- titanium lead antimonide (Ti4PbSb) [P-6m2, no. 187]: RPA@r2SCAN enthalpy of formation -0.26 eV/atom
- intermetallic WRh3 [P6_3/mmc, no. 194]: r2SCAN+rVV10 enthalpy of formation -0.27 eV/atom
- intermetallic V3Mn4Ga [R-3m, no. 166]: PBEsol enthalpy of formation -0.31 eV/atom
- intermetallic TaTiMo5Pd [Immm, no. 71]: PBEsol enthalpy of formation -0.01 eV/atom
- Pt2Co3In3 [P-62m]: r2SCAN enthalpy of formation -0.07 eV/atom
- LiAgTlAlS4 [I-4]: r2SCAN enthalpy of formation -0.86 eV/atom
- platinum sulfide (PtS) [P4_2/m, no. 84]: MACE-MPA-0 (machine-learned potential) enthalpy of formation -0.38 eV/atom; vs measured: PtS (tetragonal, P42/mmc): formation enthalpy = -0.425 eV/atom
- calcium manganese iridium germanide (CaMnIrGe2) [I-4m2, no. 119]: r2SCAN enthalpy of formation -0.62 eV/atom
- hafnium nitride (HfN) [P6_3/mmc, no. 194], started as NiAs type: vdW-DF-cx (remark: doubtful: it includes the strain energy of another functional's geometry) enthalpy of formation -1.63 eV/atom; vs measured: HfN (cubic, Fm-3m): formation enthalpy = -88.24 kcal/mol
- barium niobium sulfide (BaNbS3) [Pm-3m, no. 221]: r2SCAN+SOC enthalpy of formation -1.73 eV/atom
- intermetallic HfIrSn [P-62m, no. 189]: HSE06 (remark: doubtful: it includes the strain energy of another functional's geometry) enthalpy of formation -0.87 eV/atom
- intermetallic Cu6Sn [R-3m, no. 166]: SG4 enthalpy of formation 0.01 eV/atom
- ZrSnPtS6 [P3m1]: MS0 (remark: doubtful: it includes the strain energy of another functional's geometry) enthalpy of formation -0.82 eV/atom
- Cd3MgS3Te [Amm2, no. 38]: LDA (remark: doubtful: it includes the strain energy of another functional's geometry) enthalpy of formation -0.65 eV/atom
- PtFe4Ni3 [C2]: PET-OMat-S (machine-learned potential) enthalpy of formation -0.06 eV/atom
- intermetallic LuNbCo4 [F-43m, no. 216]: TM enthalpy of formation -0.13 eV/atom